## BiSnAu₂ [Pmmn]
PBEsol results
theoretical Eg: 0.00 eV